formula; system; theory; remark; DOS near EF (about ±0.2 eV) [states/eV per atom]
δ-TiH₂; (1 1 1) face, 12.6 Å slab; GGA-PBEsol; doubtful: the average over energy may be far from the value at the Fermi level itself, and can even change the other way; 0.700